Computed values

MgLa3Al2 [P-3m1], neutral La vacancy (next to 4 Al and 4 Mg), 48-atom cell by r²SCAN → mean radial shift ⟨Δr⟩ of the defect's first neighbours (negative if inward) -0.559 Å, displacement d_max of the most displaced host atom 3.288 Å
triclinic Sn3Ge5SeTe7 [P1, no. 1], neutral Sn vacancy (site 1 of 3), 32-atom cell by PBEsol → mean radial shift ⟨Δr⟩ of the defect's first neighbours (negative if inward) -0.061 Å, displacement d_max of the most displaced host atom 0.500 Å